DFT results

* Al4Sb3As (P-43m), F at the As position, chemically ordered alloy: r2SCAN+rVV10 with HSE06 band edges (remark: a further charge may be stable) most positive stable charge state 2 e
* boron nitride (BN) (F-43m), Mn at the B position: r2SCAN with HSE06 band edges (remark: this method missed its lab check) most positive stable charge state 2 e, minimum stable charge q_min -1 e
* GaAlSb2 (P-4m2), Cd at the Al position, chemically ordered alloy: DD-RSH-CAM (remark: this method missed its lab check) most positive stable charge state 0.00 e, minimum stable charge q_min -1 e
* rhombohedral Bi2Se3 (R-3m), interstitial F: hybrid DFT (HSE06) (remark: a lower state may be missing; this method missed its lab check) most positive stable charge state 1 e, minimum stable charge q_min -1 e
* InAlP2 (P-4m2), Re at the Al position: DD-RSH-CAM (remark: a charge may not be stable) most positive stable charge state 2 e
* Mg3CdTe4 (P-43m), P at the Cd position, chemically ordered alloy: DD-RSH-CAM (remark: a charge may not be stable) most positive stable charge state 3 e
* galena (lead sulfide) (Fm-3m), Y at the Pb position: hybrid DFT (HSE06) (remark: a further charge may be stable; this method missed its lab check) most positive stable charge state 1 e, minimum stable charge q_min 0.00 e
* rhombohedral lanthanum aluminate, Bi at the La position: r2SCAN with HSE06 band edges (remark: a further charge may be stable) most positive stable charge state 0.00 e
* Al2SbAs (P-4m2), Ir at the Al position, chemically ordered alloy: hybrid DFT (HSE06) most positive stable charge state 1 e, minimum stable charge q_min -1 e
* MgZnSe2 (P-4m2), I at the Se position, chemically ordered alloy: hybrid DFT (HSE06) (remark: this method missed its lab check) most positive stable charge state 1 e, minimum stable charge q_min 0.00 e
* luzonite Ga3AlAs4, Si at the Ga position, chemically ordered alloy: hybrid DFT (HSE06) (remark: this method missed its lab check) most positive stable charge state 1 e, minimum stable charge q_min 0.00 e
* rhombohedral barium titanate, Ag at an interstitial site: DD-RSH-CAM (remark: a further charge may be stable; a lower state may be missing; this method missed its lab check) most positive stable charge state 3 e, minimum stable charge q_min 0.00 e
* sellaite (magnesium fluoride), Bi at the Mg position: hybrid DFT (HSE06) (remark: a charge may not be stable; the carriers may be the host's own) most positive stable charge state 3 e
* 2H-MoTe2 (P63/mmc), interstitial Au: DD-RSH-CAM (remark: a lower state may be missing; this method missed its lab check) most positive stable charge state 1 e, minimum stable charge q_min -1 e
* alpha-arsenic telluride (C2/m), Ni at the As position, Wyckoff position 4i, 6-fold coordinated by Te, average bond length 2.88 Å: DD-RSH-CAM (remark: a further charge may be stable; this method missed its lab check) most positive stable charge state 0.00 e, minimum stable charge q_min -1 e
* rutile germanium dioxide (P42/mnm), Sr at the Ge position: r2SCAN with HSE06 band edges (remark: a further charge may be stable) most positive stable charge state 0.00 e, minimum stable charge q_min -2 e
* MgZnO2 (Pmc21), Al at the Mg position, chemically ordered alloy: r2SCAN with HSE06 band edges (remark: a further charge may be stable; this method missed its lab check) most positive stable charge state 1 e, minimum stable charge q_min 0.00 e
* zinc-blende ZnS (F-43m), interstitial N: r2SCAN with HSE06 band edges (remark: a lower state may be missing) most positive stable charge state 1 e, minimum stable charge q_min -1 e
* wurtzite zinc oxide, Ru at the Zn position: DD-RSH-CAM most positive stable charge state 3 e, minimum stable charge q_min 0.00 e
* MgAl2O4 spinel (Fd-3m), interstitial Si: hybrid DFT (HSE06) (remark: a lower state may be missing; the guest may have taken a host atom's site; this method missed its lab check) most positive stable charge state 4 e
* InAl3As4 (P-43m), Ge at the In position, chemically ordered alloy: hybrid DFT (HSE06) (remark: a lower state may be missing; a further charge may be stable; this method missed its lab check) most positive stable charge state 1 e
* MgZn7Se8 (F-43m), Al at the Zn position, ordered alloy, 24g, Se×4 at 2.46 Å on average: DD-RSH-CAM (remark: this method missed its lab check) most positive stable charge state 1 e, minimum stable charge q_min 0.00 e
* rhombohedral antimony telluride (R-3m), Ag at an interstitial site: DD-RSH-CAM (remark: a lower state may be missing; this method missed its lab check) most positive stable charge state 1 e, minimum stable charge q_min 0.00 e
* cubic scandium oxide, Ba at the Sc position, lattice site of multiplicity 8 and Wyckoff letter a, bonded to 6 O, bond lengths averaging 2.12 Å: r2SCAN with HSE06 band edges (remark: a further charge may be stable; this method missed its lab check) most positive stable charge state 1 e, minimum stable charge q_min -1 e
* tetragonal lead titanate (P4mm), Ba at the Ti position: DD-RSH-CAM (remark: a further charge may be stable) most positive stable charge state 0.00 e, minimum stable charge q_min -2 e
* cubic boron phosphide, Bi at the B position: DD-RSH-CAM (remark: a further charge may be stable) most positive stable charge state 2 e, minimum stable charge q_min 0.00 e